Calculations on the reaction Ru(EtCp)2* → Ru(cyclo[C(CHCH3)CHCHCHCH])(EtCp)* + H* on Ru(0001) precovered with 1.3 (EtCp) per nm² (cell cross-section 1.59 nm^2) with RPBE//rev-vdW-DF2 yield a transition-state energy relative to that on the clean surface, both referenced to the gas phase of 0.78 eV.

Calculations on the reaction HCOOH* → HCO* + OH* on Mo(110) precovered with 1.7 PhEt per nm² (1.75 nm² cell, PhEt: ethylbenzene) with rev-vdW-DF2 (remark: this method missed its lab check on clean surfaces' barriers; the search may have missed a lower arrangement of the layer; the clean surface's cell may differ in width) yield a transition-state energy relative to that on the clean surface, both referenced to the gas phase of 0.12 eV.

With optB88-vdW//rev-vdW-DF2, we obtain for the reaction O2* → 2 O* on Ir(111) precovered with 1.9 (EtCp) per nm² (1.61 nm² cell) (remark: the same calculation in rev-vdW-DF2 missed its lab check on clean surfaces' barriers; the clean surface's cell may differ in width) a transition-state energy relative to that on the clean surface, both referenced to the gas phase of -0.13 eV.

Calculations on ZnCl₂(a) → ZnCl(a) + Cl(a) on the Rh(111) surface with a preadsorbed zinc density of 11.9 atoms/nm² (cell cross-section 1.01 nm^2) with RPBE//rev-vdW-DF2 (remark: the surface itself rearranges; the clean surface's value is doubtful) yield a transition-state energy relative to that on the clean surface, both referenced to the gas phase of -1.25 eV.

With optB88-vdW//rev-vdW-DF2, we obtain for the reaction H2* → 2 H* on Al-terminated θ-CuAl2(001) precovered with 9.6 Cl per nm² (cell cross-section 1.46 nm^2) (remark: the same calculation in rev-vdW-DF2 missed its lab check on clean surfaces' barriers; the layer has a lower arrangement that the search missed; the saddle has no imaginary mode on a rigid slab; the surface itself rearranges; may include a further rebuilding of the surface; DFT didn't follow the whole path; it binds differently on the clean surface) a transition-state energy relative to that on the clean surface, both referenced to the gas phase of 0.43 eV.

Calculations on the reaction Ni(EtCp)2* → Ni(cyclo[C(CHCH3)CHCHCHCH])(EtCp)* + H* on Al/Ni-terminated NiAl(110) precovered with 12.2 Al per nm² (1.64 nm² cell) with rev-vdW-DF2 (remark: this method missed its lab check on clean surfaces' barriers; it binds differently on the clean surface) yield a transition-state energy relative to that on the clean surface, both referenced to the gas phase of -0.31 eV.